DFT results

B3LYP-D4/C-PCM predicts that the second transition state in the aqueous cleavage of the Ge-Ge bond of GeH2(GeH3)-GeH3 (a cluster model of germanium) by HF2⁻ (4 further explicit waters, etchant at 1 mol/L, direct path with no adduct; at this point: H transfer) (remark: the vibrations don't confirm a saddle) has a Ge-Ge distance (bond to the leaving group) of 3.702 Å and a magnitude of the imaginary frequency of 25 cm-1.
B3LYP-D4/C-PCM predicts that the second transition state in the aqueous oxidation of the Ge-Ge bond of GeH2(OH)-GeH3 (a cluster model of germanium) by H2O2 with HF (3 further explicit waters, etchant at 1 mol/L, its parts already together, multistep oxidation; at this point: Ge-F forms, Ge-O forms, Ge-Ge breaks, O-O breaks and H transfer) has a Ge-Ge distance (bond to the leaving group) of 2.571 Å and a magnitude of the imaginary frequency of 645 cm-1.